Simulation summary

Formula; Symmetry; Theory; Result
Ca3Zn5Ru2O12; R32; DFT (PBEsol); "spin polarization ratio near the Fermi energy -87.55 %; largest atomic spin magnetic moment 1.375 μB"
Au4In4Sn3Bi; Pm; PET-MAD-S 1.6 (machine-learned potential); bulk modulus B 63 GPa